With PBE, we obtain for Pb2SSe in R-3m a bulk modulus of 50 GPa.